Nb2SnSSe5 (P3m1) by r2SCAN+D3(BJ) => average DOS within approximately ±0.2 eV of the Fermi level 0.509 states/eV per atom
rhombohedral CaZnCdSO$_6$ (R3) by DFT-HSE06 (remark: doubtful: the cells may differ in a second way, such as a distortion that only some of them made, so their differences needn't come from the stated change) => calculated band gap 3.9 eV
monoclinic Ta$_2$P$_3$ (C2/m), cell parameters taken from W$_2$P$_3$ by DFT-PBEsol => average DOS within approximately ±0.2 eV of the Fermi level 0.448 states/eV per atom
Ti5Si (R32), at 2.5 GPa by DFT-PBEsol => volume 15 A^3/atom
CrB-type yttrium monosilicide by DFT-PBEsol => shear sound speed (polycrystalline) 3.848 km s⁻¹, elastic Debye temperature θ$_D$ 458.6 K
tetragonal Fe$_4$CoTl$_5$ (P4/mmm) by SevenNet-l3i5 (machine-learned potential) => formation energy per atom 0.7 eV atom⁻¹
alpha-sodium carbonate, -1% equibiaxial strain in (0001) by DFT-PBEsol => E(ε) − E(0) 1.013 meV/atom, average in-plane stress (tensile positive) -1.321 GPa
monoclinic NaLiMnS$_2$ (Cm) by DFT-HSE06 => incompressibility 39 GPa